First-principles data

r2SCAN gives CaLaPdZn [Amm2] a per-atom electron population of the occupied La(5d) states of 2.4, a normalized first moment of the occupied La 5d projected density of states about E<sub>F</sub> of -1.83 eV, a per-atom electron population of the occupied La(4f) states of 0.2, a normalized first moment of the occupied La 4f projected density of states about E<sub>F</sub> of -1.81 eV, a per-atom electron population of the occupied Pd(4d) states of 9.4 and a normalized first moment of the occupied Pd 4d projected density of states about E<sub>F</sub> of -3.33 eV.

r2SCAN gives BaCuAuP [P4/nmm] a per-atom electron population of the occupied Ba(5p) states of 6.0, a normalized first moment of the occupied Ba 5p projected density of states about E<sub>F</sub> of -13.58 eV, a per-atom electron population of the occupied Cu(3d) states of 9.7, a normalized first moment of the occupied Cu 3d projected density of states about E<sub>F</sub> of -3.07 eV, a per-atom electron population of the occupied Au(5d) states of 9.8 and a normalized first moment of the occupied Au 5d projected density of states about E<sub>F</sub> of -4.32 eV.

r2SCAN predicts that BaGeV<sub>2</sub>O<sub>8</sub> [C2/m] has a per-atom electron population of the occupied Ba(5p) states of 5.9, a centroid of the occupied Ba 5p PDOS (E<sub>VBM</sub> = 0) of -10.17 eV, a per-atom electron population of the occupied Ge(4s) states of 0.5, a centroid of the occupied Ge 4s PDOS (E<sub>VBM</sub> = 0) of -7.43 eV, a per-atom electron population of the occupied Ge(4p) states of 0.9 and a centroid of the occupied Ge 4p PDOS (E<sub>VBM</sub> = 0) of -4.78 eV.

r2SCAN predicts that MnPt<sub>6</sub>Al [P4/mmm] has a per-atom electron population of the occupied Mn(3d) states of 5.5, a normalized first moment of the occupied Mn 3d projected density of states about E<sub>F</sub> of -2.92 eV, a per-atom electron population of the occupied Pt(5d) states of 9.0, a normalized first moment of the occupied Pt 5d projected density of states about E<sub>F</sub> of -3.57 eV, a per-atom electron population of the occupied Al(3p) states of 2.1 and a normalized first moment of the occupied Al 3p projected density of states about E<sub>F</sub> of -5.08 eV.

r2SCAN+rVV10 gives Rb<sub>5</sub>As<sub>2</sub>Br<sub>2</sub> [Cmce] a per-atom electron population of the occupied Rb(4p) states of 6.0, a centroid of the occupied Rb 4p PDOS (E<sub>VBM</sub> = 0) of -12.40 eV, a per-atom electron population of the occupied As(4s) states of 1.7, a centroid of the occupied As 4s PDOS (E<sub>VBM</sub> = 0) of -9.73 eV, a per-atom electron population of the occupied As(4p) states of 4.2 and a centroid of the occupied As 4p PDOS (E<sub>VBM</sub> = 0) of -1.67 eV.

r2SCAN+U predicts that perovskite thallium manganese fluoride has a per-atom electron population of the occupied F(2p) states of 5.7 and a centroid of the occupied F 2p PDOS (E<sub>VBM</sub> = 0) of -4.00 eV.

r2SCAN gives Ti<sub>2</sub>TeS<sub>2</sub> [P2<sub>1</sub>/m] a per-atom electron population of the occupied S(3p) states of 4.6 and a normalized first moment of the occupied S 3p projected density of states about E<sub>F</sub> of -4.04 eV.

r2SCAN gives Ti4InN [Cmcm] a per-atom electron population of the occupied Ti(3d) states of 2.8, a normalized first moment of the occupied Ti 3d projected density of states about E<sub>F</sub> of -1.64 eV, a per-atom electron population of the occupied In(5s) states of 1.2, a normalized first moment of the occupied In 5s projected density of states about E<sub>F</sub> of -6.62 eV, a per-atom electron population of the occupied In(5p) states of 2.7 and a normalized first moment of the occupied In 5p projected density of states about E<sub>F</sub> of -2.57 eV.

r2SCAN+rVV10 gives Ba<sub>5</sub>Ga<sub>2</sub>As<sub>6</sub> [Pbam] a per-atom electron population of the occupied Ba(5p) states of 6.0, a normalized first moment of the occupied Ba 5p projected density of states about E<sub>F</sub> of -13.49 eV, a per-atom electron population of the occupied Ga(4s) states of 1.2, a normalized first moment of the occupied Ga 4s projected density of states about E<sub>F</sub> of -6.73 eV, a per-atom electron population of the occupied Ga(4p) states of 2.0 and a per-atom electron population of the occupied As(4s) states of 1.7.

r2SCAN+rVV10 gives AgPSe<sub>3</sub>F<sub>6</sub> [C2/m] a per-atom electron population of the occupied Ag(4d) states of 9.9, a centroid of the occupied Ag 4d PDOS (E<sub>VBM</sub> = 0) of -2.61 eV, a per-atom electron population of the occupied P(3p) states of 0.8, a centroid of the occupied P 3p PDOS (E<sub>VBM</sub> = 0) of -8.36 eV, a per-atom electron population of the occupied Se(4p) states of 3.7 and a centroid of the occupied Se 4p PDOS (E<sub>VBM</sub> = 0) of -3.16 eV.

r2SCAN predicts that Sc<sub>6</sub>Ir<sub>2</sub>Ga [Immm] has a per-atom electron population of the occupied Sc(3d) states of 1.8, a normalized first moment of the occupied Sc 3d projected density of states about E<sub>F</sub> of -1.75 eV, a per-atom electron population of the occupied Ir(5d) states of 8.1, a normalized first moment of the occupied Ir 5d projected density of states about E<sub>F</sub> of -3.14 eV, a per-atom electron population of the occupied Ga(4s) states of 1.3 and a normalized first moment of the occupied Ga 4s projected density of states about E<sub>F</sub> of -6.37 eV.

r2SCAN predicts that LaCo<sub>8</sub>Si<sub>5</sub> [I4/mcm] has a per-atom electron population of the occupied Si(3p) states of 3.0 and a normalized first moment of the occupied Si 3p projected density of states about E<sub>F</sub> of -4.66 eV.